Simulation summary

Q: What does OFR2 give for MgNi6ScTi4 [I4/mmm, no. 139] (remark: doubtful: it includes the strain energy of another functional's geometry)?
A: The energy relative to the composition-weighted average of ScTi2Ni3 and MgTi2Ni3 in their P4/mmm forms is -4.872 meV per atom.